DFT results

Au2Ag2SnSb in R3m
functional: PET-OMAD-S (machine-learned potential)
bulk modulus B0: 82 GPa